Calculated properties

1. bare NiAl(110), B atom (in B2H5; bonded to 3 H and B, and to Ni and Al of the surface) of reacted B2H6 (split into B2H5 (on Al and Ni) and H (on Ni)), coverage 1.08 per nm²: r2SCAN+rVV10 (remark: other products may be lower) shortest B-H bond distance 1.20 angstrom, largest bonded B–H distance 1.35 angstrom, B-B bond distance 1.79 angstrom, length of the B-Ni bond to the substrate 2.09 angstrom, length of the B-Al bond to the substrate 2.32 angstrom, vertical distance above the highest heavy atom of the adsorbate-free surface 1.8 angstrom